Simulation summary

(010)-oriented In2MnNiO6 surface (P21/c, #14), 5.3 Å thin film / HSEsol / computed bandgap 2.45 eV
Cu2ZnO3 (Pmmn) / r²SCAN+rVV10 / computed bandgap 0.00 eV